Computed values

When an interstitial magnesium atom in wurtzite aluminum nitride in P63mc (charge state 0, defect concentration 1×10²⁰ cm⁻³, orientational average) is calculated with PBEsol (partly with r2SCAN force constants) + T-matrix and Boltzmann transport (remark: the same calculation in r2SCAN missed its lab check), the lattice thermal conductivity at 300 K with defect scattering from force-constant changes only (defect mass neglected) is 108 W/(m·K).
When a copper atom occupying a gallium lattice site in α-gallium nitride (neutral defect with 2 unpaired electrons, concentration 1 × 10²⁰ cm⁻³, directionally averaged) is calculated with PBEsol (partly with r2SCAN force constants) + T-matrix and Boltzmann transport (remark: the same calculation in r2SCAN missed its lab check; leaves out scattering by the defect's spin or reorientation; rough, as its electronic state depends on the k-points; sensitive to a small gap between the defect's levels), the lattice thermal conductivity κ_L at 300 K in the mass-only approximation for defect scattering is 221 W/(m·K) and the lattice thermal conductivity at 300 K with defect scattering from force-constant changes only is 71.6 W/(m·K).